{"compound": "orthorhombic Gd₂UO₆", "space_group": "No. 71", "method": "HSE06 hybrid DFT", "theoretical min. direct gap [eV]": 3.12, "theoretical band gap including spin-orbit coupling [eV]": 2.94}
{"compound": "orthorhombic CsH₂F", "space_group": "No. 59", "method": "r2SCAN+rVV10", "average Bader volume of Cs [Å3]": 35.2, "average Bader volume of H [Å3]": 9.2, "average Bader volume of F [Å3]": 18.8}
{"compound": "orthorhombic Ni(O₂)₂F₂", "space_group": "No. 29", "method": "r2SCAN+rVV10", "E_form [eV per atom]": -0.88}
{"compound": "rhombohedral YCu₃S₃", "space_group": "No. 148", "method": "HSE06 hybrid DFT", "theoretical band-gap energy [eV]": 2.21, "observed": "YCu3S3 (trigonal, P-3): band gap = 1.78 eV (conductivity)"}
{"compound": "RbKSeS", "space_group": "P3m1", "method": "r2SCAN+rVV10", "energy offset between the first and second valence bands [eV]": 0.00}
{"compound": "In12Ga7Sn", "space_group": "R-3", "method": "r2SCAN meta-GGA", "average Bader charge of In [e]": 0.10, "average Bader charge of Ga [e]": -0.18, "average Bader charge of Sn [e]": 0.05}
{"compound": "rhombohedral PuNi₃", "space_group": "No. 166", "method": "r2SCAN meta-GGA", "N(E_F) with SOC [per eV per atom]": 1.12}
{"compound": "rhombohedral Zr₃Co₈Cu", "space_group": "No. 160", "method": "r2SCAN meta-GGA", "average Bader charge of Zr [e]": 1.49, "average Bader charge of Co [e]": -0.53, "average Bader charge of Cu [e]": -0.24}
{"compound": "monoclinic Ba₂PbNpO₆", "space_group": "No. 12", "method": "r2SCAN meta-GGA", "electron density-of-states effective mass [m_e]": 2.7, "effective density of states at the conduction band edge at 300 K [cm^-3]": 1.1e+20, "energy difference from the first conduction band to the next with the same spin [eV]": 0.07, "hole effective mass m_h* [m_e]": 4.0, "effective hole mass for density of states calculations [m_e]": 4.6, "effective valence band density of states (300 K) [cm^-3]": 2.5e+20}
{"compound": "monoclinic LiCaAlN₂", "space_group": "No. 14", "method": "r2SCAN meta-GGA", "m_e* (2° from c*) [m_e]": 0.45, "electron effective mass m_e* along the b direction [m_e]": 0.67, "conduction-band effective mass at 2° from the a axis [m_e]": 2.5}
{"compound": "orthorhombic MoCr₂Ge", "space_group": "No. 40", "method": "r2SCAN meta-GGA", "shortest Cr–Cr bond length [Å]": 2.37, "minimum molybdenum–chromium bond distance d_min [Å]": 2.38, "minimum chromium–germanium bond distance d_min [Å]": 2.63}
{"compound": "cubic Eu₂TcH₆", "space_group": "No. 225", "method": "r2SCAN meta-GGA", "E_form [eV per atom]": -0.58}
{"compound": "tetragonal MnGa₂Se₄", "space_group": "No. 121", "method": "r2SCAN meta-GGA", "in-plane (ab) hole effective mass [m_e]": 0.72, "hole eff. mass (c direction) [m_e]": 19}
{"compound": "triclinic C₁₂H₁₆I₃KMnO₁₅", "space_group": "No. 1", "method": "r2SCAN+U+rVV10", "slope of E_g versus pressure [meV/GPa]": -25.4, "theoretical bandgap volume deformation potential α_V [eV]": 0.51, "theoretical dE_g^dir/d ln V [eV]": 0.36, "slope of ln(magnetic moment) vs. ln(volume)": 0.00, "bulk modulus of elasticity [GPa]": 19.9}
{"compound": "Ag2HgPdCl6", "space_group": "P-1", "method": "r2SCAN+rVV10", "average Bader charge of Ag [e]": 0.58, "average Bader charge of Hg [e]": 0.92, "average Bader charge of Pd [e]": 0.66, "average Bader charge of Cl [e]": -0.46}
{"compound": "cubic VMnCoRu", "space_group": "No. 216", "method": "r2SCAN meta-GGA", "reflectance at 450 nm [%]": 68, "reflectance at 550 nm [%]": 68, "reflectance at 633 nm [%]": 61, "reflectance at 650 nm [%]": 60}
{"compound": "alpha-Mg₃Sb₂", "method": "r2SCAN+rVV10", "average Bader charge of Mg [e]": 1.57, "average Bader charge of Sb [e]": -2.36}
{"compound": "monoclinic Na₃TcCl₇", "space_group": "No. 8", "method": "r2SCAN+rVV10", "average Bader charge of Na [e]": 0.89, "average Bader charge of Tc [e]": 1.73, "average Bader charge of Cl [e]": -0.63}
{"compound": "monoclinic NaAg₂PtCl₈", "space_group": "No. 10", "method": "r2SCAN+rVV10", "average Bader volume of Na [Å3]": 8.9, "average Bader volume of Ag [Å3]": 18.4, "average Bader volume of Pt [Å3]": 14.2, "average Bader volume of Cl [Å3]": 27.2}
{"compound": "YCu3Te3", "space_group": "Pnnm", "method": "r2SCAN meta-GGA", "minimum copper–tellurium bond distance d_min [Å]": 2.59, "shortest Cu–Cu bond length [Å]": 2.61, "minimum yttrium–copper bond distance d_min [Å]": 2.95}
{"compound": "monoclinic SrGeSe₂", "space_group": "No. 15", "method": "r2SCAN+rVV10", "shear modulus μ [GPa]": 18.0, "Young's modulus [GPa]": 46.2, "Poisson ratio (ν)": 0.28, "calculated density [g/cc]": 4.68, "bulk modulus of elasticity [GPa]": 35.2, "elastic anisotropy (universal index)": 3.1}
{"compound": "orthorhombic Sr₃Mn₂CmO₈", "space_group": "No. 38", "method": "HSE06 hybrid DFT", "largest absolute local magnetic moment on Cm (within atomic spheres) [μ_B]": 6.47, "largest sphere-integrated Mn moment magnitude [μ_B]": 3.08}
{"compound": "tetragonal Ca₂Pt₃AuGe₄", "space_group": "No. 115", "method": "r2SCAN meta-GGA", "bare conduction-electron plasma energy E_p [eV]": 4.90, "minimum principal-axis bare plasma energy ħω_p,min [eV]": 2.59, "lowest-energy plasmon [eV]": 14.36, "plasmonic quality factor −ε_1/ε_2 at 633 nm": 0.76, "total solar absorptance of an opaque surface [%]": 35, "T_vis of a 10 nm film [%]": 38}
{"compound": "tetragonal La₄AgGa₃", "space_group": "No. 123", "method": "r2SCAN meta-GGA", "absorption cross section per unit volume of a small sphere in water from 400 to 700 nm [μm²/μm³]": 18, "absorption cross section per unit volume of a small sphere in water from 700 to 1350 nm [μm²/μm³]": 4.2}
{"compound": "hexagonal Nb₂CuGa₃", "space_group": "No. 194", "method": "r2SCAN meta-GGA", "average Bader volume of Nb [Å3]": 16.2, "average Bader volume of Cu [Å3]": 13.3, "average Bader volume of Ga [Å3]": 14.3}
{"compound": "monoclinic La₃Pd₄Si₂", "space_group": "No. 12", "method": "r2SCAN meta-GGA", "width of the photon-energy range with hyperbolic dispersion [eV]": 0.00, "⟨ε_2^inter⟩ (800–2500 nm)": 31}
{"compound": "monoclinic Au₃InGaSn", "space_group": "No. 11", "method": "r2SCAN meta-GGA", "Sn 5p electron count per atom (filled states)": 2.5, "E_F-referenced center of mass of the occupied Sn 5p partial DOS [eV]": -3.79}
{"compound": "Magnéli phase V5O9", "space_group": "P-1", "method": "r2SCAN+U", "ħω_p [eV]": 0.46, "root-mean-square Fermi velocity [×10⁵ m/s]": 0.87, "λ × ρ_0 [×10⁻¹⁶ Ω m²]": 235, "lowest free-carrier plasma energy [eV]": 0.23, "largest intraband plasma frequency [eV]": 0.65, "ρλ product along the best axis [×10⁻¹⁶ Ω m²]": 132}
{"compound": "tetragonal PtRhO₄", "space_group": "No. 109", "method": "r2SCAN meta-GGA", "cell volume per atom [Å3/atom]": 10.6}
{"compound": "orthorhombic Li₂Ba₄Cd₃As₆", "space_group": "No. 63", "method": "r2SCAN+rVV10", "E_form [eV per atom]": -1.03}
{"compound": "orthorhombic ZrMoB₂", "space_group": "No. 38", "method": "r2SCAN meta-GGA", "cell volume per atom [Å3/atom]": 11.7}
{"compound": "layered perovskite Sr₂RuO₄", "space_group": "No. 139", "method": "r2SCAN meta-GGA", "reflectance at 450 nm [%]": 18, "reflectance at 550 nm [%]": 20, "reflectance at 633 nm [%]": 14, "reflectance at 650 nm [%]": 13}